* Mo2C in Pbcn, (010) surface, 9.0 Å film: DFT (PBEsol) specific surface energy 3.36 J m-2